First-principles data

- KNaBeGeCl6 in R3, +2% isotropic strain within the (0001) plane: GGA-PBEsol (remark: doubtful) me* 1.25 m_0
- Li2SiSe2S in Cmc2_1: r²SCAN me* 0.56 m_0
- SrPtO3 in P63/mmc: vdW-DF3-opt1 me* 0.85 m_0
- NaTaF6 in R-3m: OFR2 me* 1.42 m_0